Y₂ScTi₃Pt₃ (Amm2, orthorhombic) | mBEEF (remark: doubtful: it includes the strain energy of another functional's geometry) | energy of mixing from ScTiPt and YTiPt in the P-62m structure 3.540 meV/atom